Crystal, Case, Functional, Remark, "Infrared intensity I⊥ (per cell, field perpendicular to the surface plane) [km/mol]"
α-cristobalite SiO2(101) with 4.9 single silanols per nm², "band of the Y-O stretch of OH bonded to Y (one mode per cell) at the reacting site before the step Y-O-H* + HfCl4 → Y-O-HfCl3* + HCl (earlier: YCp3 binds at O-H and loses Cp as CpH, then H2O replaces the grafted group's Cp with OH, releasing CpH (twice)), 1.6 nm² cell", r²SCAN+rVV10, "not checked against measurements; one OH had gained or lost an atom beforehand, which the equation doesn't show; noisy force constants; less sure, as it couples to atoms that were held", 130